Simulation summary

We ran HSE06 ΔSCF on r2SCAN+rVV10 geometries on a surface Ga atom (bonded to 3 O, and to Cl of the adsorbate; 0.2 Å below the adsorbate-free surface's top heavy atom; one of 2 alike) beside reacted AlCl3 (split into AlCl2 (on Ga and O) and Cl (on Ga)) on clean (010) surface of β-Ga2O3 (coverage 0.73 × 10¹⁴ cm⁻²) (remark: its lab check passed, but had no case like this; the surface is metastable, as it has a lower form; its calibration, in a metal, may not carry over; other products may be lower) and found that its Ga 2p3/2 binding energy (referenced to the vacuum level of the adsorbate-free surface, calibrated to one measured line) is 1123.33 eV.